DFT results

Q: What does AM05 give for substitutional Au on the Cd site (AuCd) in AgCuCdSiTe4 [I-4, tetragonal] (substitution level 1/5) (remark: doubtful: it includes the strain energy of another functional's geometry)?
A: The substitution energy E_sub is 0.82 eV.

Q: What does GGA-PBEsol give for substitutional Bi on the Si site (BiSi) (next to 4 C) in disilicon carbide (Si2C) [I-4m2, tetragonal] (substitution level 1/20)?
A: The substitution energy E_sub is 3.94 eV.

Q: What does HSE give for substitutional Ta on the vanadium site (Ta_{V}) in beta-copper(II) orthovanadate (substitution level 1/4) (remark: not the ground state; doubtful: it includes the strain energy of another functional's geometry)?
A: The substitution energy E_sub is -1.09 eV.

Q: What does LDA give for substitutional Ti on the Sb site (TiSb) in tetradymite-type Sb2SeTe2 (substitution level 1/14) (remark: doubtful: it includes the strain energy of another functional's geometry)?
A: The substitution energy E_sub is -1.35 eV.

Task: estimate the HSE result for substitutional Pt on the Pd site (PtPd) (site 1 of 5) in NbPd14Ag [P4/mmm, tetragonal] (substitution level 1/28).
Answer: substitution energy E_sub -0.08 eV

Task: estimate the GGA-PBEsol result for substitutional Mn on the Cu site (MnCu) in IrRhCuSi [F-43m, cubic] (substitution level 1/8).
Answer: substitution energy E_sub -0.17 eV

Q: What does MACE-MPA-0 (machine-learned potential) give for substitutional In on the Ge site (InGe) in rock salt ThGe (substitution level 1/16)?
A: The substitution energy E_sub is 1.86 eV.

Task: estimate the r²SCAN result for substitutional In on the Zn site (InZn) (site 7 of 7) in HgZn7S7Te [Pm, monoclinic] (substitution level 1/14).
Answer: substitution energy E_sub 1.81 eV

Q: What does GGA-PBEsol give for substitutional Zn on the Mg site (ZnMg) in Mg2Hf2Ti [I4/mmm, tetragonal] (substitution level 1/10)?
A: The substitution energy E_sub is -0.15 eV.

Q: What does GGA-PBEsol give for substitutional As on the Te site (AsTe) (site 3 of 5) in a sheet of In2Ga4Te5Se (substitution level 1/15)?
A: The substitution energy E_sub is 1.30 eV.

Task: estimate the HSE result for substitutional Sb on the S site (SbS) (site 1 of 2) in HgZn5S4Te2 [R3, rhombohedral] (substitution level 1/8) (remark: doubtful: it includes the strain energy of another functional's geometry).
Answer: substitution energy E_sub 2.56 eV

Q: What does r²SCAN give for substitutional In on the Si site (InSi) (next to 4 Mo, 1 Si and 4 Ti) in Ti2Mo3Si4 [P21/c, monoclinic] (substitution level 1/16)?
A: The substitution energy E_sub is 2.07 eV.

Task: estimate the GGA-PBEsol result for substitutional Nb on the Mo site (NbMo) (6-fold site) in Mo3C2Si [P63/mmc, hexagonal] (substitution level 1/24).
Answer: substitution energy E_sub -1.56 eV

Q: What does r²SCAN+SOC give for substitutional Ge on the Sb site (GeSb) in La3Sb [Pm-3m, cubic] (substitution level 1/8) (remark: doubtful: it includes the strain energy of another functional's geometry)?
A: The substitution energy E_sub is 1.13 eV.

Task: estimate the HSE result for substitutional Al on the Ga site (AlGa) (site 2 of 3) in ScFe6Ga6 [C2/m, monoclinic] (substitution level 1/12) (remark: doubtful: it includes the strain energy of another functional's geometry).
Answer: substitution energy E_sub -0.13 eV

Q: What does r²SCAN give for As substituting for Ge (4-fold site) in YPt2Ge2 [Cmme] (1 in 12)?
A: The substitution energy E_sub is 0.27 eV.

Q: What does r²SCAN give for substitutional Nb on the Al site (NbAl) in B2 ruthenium monoaluminide [Pm-3m, cubic] (substitution level 1/16)?
A: The substitution energy E_sub is -0.23 eV.

Q: What does r²SCAN give for substitutional Sr on the Nb site (SrNb) in D022 NbPd3 [I4/mmm, tetragonal] (substitution level 1/9)?
A: The substitution energy E_sub is 0.66 eV.

Task: estimate the PET-OMat-S (machine-learned potential) result for substitutional Mg on the In site (MgIn) in HfAu2In [Fm-3m, cubic] (substitution level 1/8).
Answer: substitution energy E_sub -0.99 eV

Q: What does r²SCAN give for substitutional Ge on the Si site (GeSi) in Zr5Si3 [P-31m, trigonal] (substitution level 1/18)?
A: The substitution energy E_sub is -0.02 eV.

Task: estimate the PET-MAD-S 1.6 (machine-learned potential) result for substitutional Ga on the Zn site (GaZn) in zinc blende ZnPo (substitution level 1/16).
Answer: substitution energy E_sub 0.20 eV

Q: What does r²SCAN give for substitutional Co on the Fe site (Co_{Fe}) (8-fold site) in Ti3VFe4 [P4/mmm, tetragonal] (substitution level 1/16) (remark: doubtful)?
A: The substitution energy E_sub is -0.41 eV.

Q: What does LDA give for substitutional In on the Cr site (In_{Cr}) in V2CrS6 [P-1, triclinic] (substitution level 1/4) (remark: doubtful: it includes the strain energy of another functional's geometry)?
A: The substitution energy E_sub is 2.54 eV.

Q: What does HSE give for substitutional Nb on the Hf site (NbHf) in MgHfPt2Bi2 [Fdd2, orthorhombic] (substitution level 1/4) (remark: doubtful: it includes the strain energy of another functional's geometry)?
A: The substitution energy E_sub is 1.89 eV.

Q: What does PET-OMAD-S (machine-learned potential) give for substitutional Ga on the Si site (GaSi) in PtPdSi [P4/nmm, tetragonal] (substitution level 1/8)?
A: The substitution energy E_sub is 0.17 eV.

Q: What does r²SCAN give for substitutional Al on the Ga site (AlGa) in Ti3MoGa2 [P4/mmm, tetragonal] (substitution level 1/8)?
A: The substitution energy E_sub is 0.20 eV.

Q: What does r²SCAN give for substitutional Lu on the Y site (LuY) in Y2CuAs2 [P63/mmc, hexagonal] (substitution level 1/12)?
A: The substitution energy E_sub is 0.36 eV.

Q: What does r²SCAN+D3(BJ)-ATM give for substitutional Si on the Ge site (SiGe) in copper germanium sulphide (Cu2GeS3) [Imm2, orthorhombic] (substitution level 1/5) (remark: doubtful: it includes the strain energy of another functional's geometry)?
A: The substitution energy E_sub is -0.81 eV.

Task: estimate the HSE result for substitutional Ta on the Ge site (TaGe) in Ti5Ge3 [P63/mcm, hexagonal] (substitution level 1/12).
Answer: substitution energy E_sub 3.47 eV

Task: estimate the r²SCAN+rVV10 result for Cr substituting for Al in Ti3Al [P63/mmc] (1 in 6).
Answer: substitution energy E_sub 1.94 eV

Task: estimate the r²SCAN result for C substituting for B (next to 4 As) in B4PAs2Sb [R3m] (1 in 16).
Answer: substitution energy E_sub 2.95 eV

Task: estimate the PET-MAD-S 1.6 (machine-learned potential) result for substitutional Cl on the Se site (ClSe) (site 2 of 5) in TaSn4Se10 [P-3m1, trigonal] (substitution level 1/30) (remark: doubtful: it includes the strain energy of another functional's geometry).
Answer: substitution energy E_sub -0.82 eV